Calculated properties

When WZ gallium(III) arsenide (10-10) (13.8 Å thick film) is calculated with PBE, the ionization energy is 4.8 eV. As measured, GaAs (phase not stated) has an ionisation energy of 5.47 eV (photothreshold). When a 2D slab of aluminum oxide chloride (space group Pmmn) (3L) is calculated with LDA, the ionization energy is 8.0 eV. We ran PBEsol on the (100) surface of ZrO2 (space group P42/nmc) (7.2 Å film) and found that its ionization energy is 6.1 eV. We ran PBE on a (110) film of InSb (about 11 Å thick, with P for the outermost Sb) and found that its ionization energy is 4.7 eV.